Computed values

With ωB97M-V//r²SCAN+rVV10, we obtain for the reaction C3H9OSi* + H* → C3H10OSi at a full inhibitor layer of (dimethylamino)trimethylsilane (bound by SiMe3(NMe2) + H* → SiC3H9* + C2H7N; 0.7 per nm²) on methylated amorphous SiO2 (a model of SiOCH), with 2.8 Si-CH3 and 1.4 OH per nm² (1.45 nm² cell) (remark: r2SCAN+rVV10 missed its lab check on layers' densities and losses; from a constrained structure, not a true saddle; one patch of a glass that a learned potential made; the products lie above the transition state; the saddle may be that of another motion; the slab may have a lower form) an energy barrier to reaction of 5.60 eV.
Calculations on the etch step (*Si)SiH3 + HF(g) + H2O(g) → *SiH + H2O(g) + SiH3F(g) (HF breaking the last Si-Si back bond, with H2O as the proton's relay) on Si(111) with a single hydrogen atom chemisorbed on each first-layer silicon atom (supercell cross-section 1.15 nm²) with rev-vdW-DF2//r²SCAN+rVV10 (remark: r2SCAN+rVV10 missed its lab check on barriers) yield an activation energy from the adsorbed state of 1.25 eV, a saddle-point energy relative to the separated-reactant asymptote of 0.58 eV and an energy barrier for the back reaction from the adsorbed product complex of 1.81 eV.